When R3m γ-InSe with 2% Sn_In (Sn concentration 3.4×10²⁰ cm⁻³) (bulk layered crystal, periodic array of neutral dopants, site beside 3 Se and 1 In (in its layer's upper half, along z), at the undoped r2SCAN+rVV10 lattice, site symmetry m, no spin-orbit coupling) is calculated with TASK on r2SCAN+rVV10 geometries (remark: not checked against measurements; another form is close in energy, and other methods may prefer it), the total magnetic moment per dopant is 1 μB, the magnetisation projected onto the Sn atom is 0.12 μB and the local magnetic moment on the neighbors of Sn is 0.31 μB.
We ran LAK on r2SCAN geometries on the F-43m InAs host with lead incorporated at 3.12% of the indium lattice positions (5.6×10²⁰ cm⁻³) (non-SOC calculation, ordered array of charge-neutral dopants, undoped r2SCAN+rVV10 cell parameters) (remark: not checked against measurements; its carriers are neither clearly free nor bound) and found that its total magnetic moment per dopant is 0.92 μB, its magnetisation projected onto the Pb atom is 0.11 μB and its local magnetic moment on the neighbors of Pb is 0.36 μB.
When substitutionally O-doped InAlP2 (P-4m2, 6.25% of P sites, 1.4×10²¹ cm⁻³) (ordered alloy, periodic dopants in charge state q = 0, undoped lattice parameters from r2SCAN, w/o SOC) is calculated with r²SCAN (remark: not checked against measurements), the total magnetic moment per dopant is 1 μB, the magnetisation projected onto the O atom is 0.08 μB and the local magnetic moment on the neighbors of O is 0.24 μB.
We ran LAK on r2SCAN geometries on zinc-blende SiC (3C, F-43m) with 3.12% Mn substitution on the Si sublattice (1.5×10²¹ dopants/cm³) (non-SOC calculation, ordered array of neutral impurities, host at its undoped r2SCAN lattice constants) (remark: not checked against measurements) and found that its total magnetic moment per dopant is 3 μB, its magnetisation projected onto the Mn atom is 3.04 μB and its local magnetic moment on the neighbors of Mn is -0.29 μB.
We ran TASK on r2SCAN geometries on orthorhombic Pmc2₁ MgZnO2 with Ce at 1.3×10²¹ cm⁻³ on 6.25% of Zn sites (ordered alloy, periodic dopants in charge state q = 0, undoped lattice parameters from r2SCAN, w/o SOC) (remark: not checked against measurements) and found that its total magnetic moment per dopant is 1.03 μB, its magnetisation projected onto the Ce atom is 0.97 μB and its local magnetic moment on the neighbors of Ce is -0.05 μB.
We ran TASK on r2SCAN geometries on ZnO:Mo (P63mc, [Mo] = 2.6×10²¹ cm⁻³, 6.25% of Zn sites) (periodic neutral doping, host r2SCAN lattice, single mirror plane at the site, without spin-orbit coupling) (remark: not checked against measurements; another form is close in energy, and other methods may prefer it; dopant states pin the Fermi level, so the carrier count is an estimate) and found that its total magnetic moment per dopant is 3.28 μB, its magnetisation projected onto the Mo atom is 2.61 μB and its local magnetic moment on the neighbors of Mo is 0.08 μB.
When the 2H polytype of MoSe2 (P63/mmc) with fluorine replacing 6.25% of the selenium (2.0×10²¹ dopant atoms per cm³) (bulk van der Waals crystal, ordered neutral dopants, lattice fixed at undoped-host r2SCAN+rVV10 values, m (Cs) site, without spin-orbit coupling) is calculated with TASK on r2SCAN+rVV10 geometries (remark: not checked against measurements; another form is close in energy, and other methods may prefer it), the total magnetic moment per dopant is 1 μB, the magnetisation projected onto the F atom is 0.04 μB and the local magnetic moment on the neighbors of F is 1.11 μB.